Simulation summary

[ωB97M-V/SMD//B3LYP-D4 with no outer waters] [WO2F4]³⁻ trianion in the aqueous phase, spin-1/2, in a distorted octahedral environment: lowest Wiberg bond order from W to F = 0.35, highest Wiberg bond order from W to F = 0.46, lowest Wiberg bond order from W to oxo = 1.36, highest Wiberg bond order from W to oxo = 1.37